First-principles data

compound	space group	system	method	remark	result	measured
ordered Sn<sub>0.75</sub>Ge<sub>0.25</sub>S<sub>2</sub>	-	sheet, +2% uniaxial strain along a shortest lattice vector	DFT-PBEsol	-	hole mass (harmonic mean over directions) 0.546 m_e; energy relative to the unstrained cell 2.955 meV/atom; uniaxial stress, positive in tension 1.346 N/m	-
tetragonal ScInAlN<sub>3</sub>	No. 107	-	DFT (LDA)	-	hole mass (harmonic mean over directions) 0.692 m_e	-
AlBa2NbO6	P4/mmm	-	DFT (LDA)	doubtful: the gap is so narrow that the bands may be inverted	hole mass (harmonic mean over directions) 1.345 m_e	-
Sc3InAl2N6	C2	-1% uniaxial strain along [001]	rev-vdW-DF2	-	hole mass (harmonic mean over directions) 0.535 m_e	-
monoclinic Cd<sub>3</sub>Zn<sub>2</sub>S<sub>3</sub>Se<sub>2</sub>	No. 8	+2.25% uniaxial strain along [001]	DFT-r2SCAN	-	hole mass (harmonic mean over directions) 0.334 m_e; energy relative to the unstrained cell 2.986 meV/atom; uniaxial stress, positive in tension 1.906 GPa	-
trigonal Na<sub>6</sub>S<sub>5</sub>O	No. 157	+1.2% biaxial strain in the (0001) plane	DFT-PBEsol	doubtful	hole mass (harmonic mean over directions) 2.713 m_e	-
cubic PbZrO<sub>3</sub>	-	-	optB88-vdW	doubtful	hole mass (harmonic mean over directions) 1.652 m_e	-
InGa7Se8	P3m1	+2.4% shear strain between [1-100] and [0001]	r2SCAN+rVV10	-	hole mass (harmonic mean over directions) 0.305 m_e	-
Ge2Si3	C2/m	+1% biaxial strain in the (001) plane	DFT-PBEsol	-	hole mass (harmonic mean over directions) 0.170 m_e; energy relative to the unstrained cell 2.207 meV/atom; mean in-plane stress, positive in tension 1.667 GPa	-
Pb2HfTiO6	P4mm	+1.5% biaxial strain in the (100) plane	DFT-PBE	-	hole mass (harmonic mean over directions) 0.582 m_e; energy relative to the unstrained cell 3.255 meV/atom; mean in-plane stress, positive in tension 2.706 GPa	-
tetragonal Zn<sub>7</sub>S<sub>5</sub>Se<sub>2</sub>	No. 119	+2.25% shear strain between [001] and [100]	PBEsol+D3	-	hole mass (harmonic mean over directions) 0.366 m_e	-
BaAl2TiO6	P4/mmm	-	DFT-PBEsol	-	hole mass (harmonic mean over directions) 1.787 m_e	-
rhombohedral InB<sub>2</sub>P<sub>3</sub>	No. 146	-	DFT-PBEsol	-	hole mass (harmonic mean over directions) 0.337 m_e	-
monoclinic ordered MoS<sub>0.75</sub>Te<sub>1.25</sub>	No. 8	-	rVV10	-	hole mass (harmonic mean over directions) 1.913 m_e	-
rhombohedral GaAlAsSb	No. 160	-	DFT-r2SCAN	-	hole mass (harmonic mean over directions) 0.135 m_e	-
6H-ZnSe	-	+1.5% uniaxial strain along [1-100]	DFT-PBEsol	-	hole mass (harmonic mean over directions) 0.240 m_e; energy relative to the unstrained cell 1.072 meV/atom; uniaxial stress, positive in tension 1.192 GPa	unstrained ZnSe (phase not stated): hole mass = 0.6 m_e (300 K, zincblende and wurtzite not distinguished)